Compound, Symmetry, Case, Theory, Remark, Result, experiment
CdHgMgTe₄Zn, "I-4, tetragonal", "neutral cadmium-on-magnesium antisite defect, 32-atom host supercell", DFT (LDA), -, computed largest energy gap near the Fermi level 0.637 eV; computed highest occupied to lowest unoccupied eigenvalue gap 0.637 eV, -
AlIn₂Sb₃, "P3m1, trigonal", -, r2SCAN+D4, -, computed largest energy gap near the Fermi level 0.540 eV; computed highest occupied to lowest unoccupied eigenvalue gap 0.540 eV, -
LiAgTa2O6, R3, -, DFT-r2SCAN, -, computed largest energy gap near the Fermi level 2.652 eV; computed highest occupied to lowest unoccupied eigenvalue gap 2.652 eV, -
Zn3InGaO6, R3m, "F substituting for O (site 5 of 6), 16.7% F", PBE+D3(BJ), -, computed largest energy gap near the Fermi level 0.239 eV; computed highest occupied to lowest unoccupied eigenvalue gap 0.000 eV, "Zn3InGaO6 (amorphous): optical gap 2.95 eV (298 K, nominal target composition, film Zn content differs, Tauc plot)"
PtS₃Se₃Sn₂, "Cm, monoclinic", "neutral selenium-on-sulfur antisite defect (site 2 of 3), 36-atom host supercell", rVV10, doubtful: it relaxed to a cell whose proportions differ from the given one's by over 8%, computed largest energy gap near the Fermi level 0.498 eV; computed highest occupied to lowest unoccupied eigenvalue gap 0.498 eV, -
α-AlF₃, -, "neutral hydrogen interstitial, 32-atom host supercell", DFT (LDA), doubtful, computed largest energy gap near the Fermi level 3.894 eV, undoped AlF3 (R-3c): band gap 11.0 eV (approximate value)
O₂Si, "P2₁2₁2₁, orthorhombic", "germanium replacing silicon (site 1 of 2), sublattice concentration 1/8", HSE06@PBE, -, computed largest energy gap near the Fermi level 7.047 eV; computed highest occupied to lowest unoccupied eigenvalue gap 7.047 eV, "undoped O2Si (α-quartz, P3121): band gap 8.9 eV"
Ga₂SSe, -, two-dimensional (2D) nanosheet, HSE06+D3(BJ), -, computed largest energy gap near the Fermi level 3.362 eV; computed highest occupied to lowest unoccupied eigenvalue gap 3.362 eV, -